DFT results

We ran RPBE at r²SCAN's lattice on Al on La's site in hexagonal La2O3 (P-3m1) (charge -1, Cs but nearly C3v symmetry) and found that its mean distance from Al to 4 O neighbours (for the defect's Al) is 1.808 Å.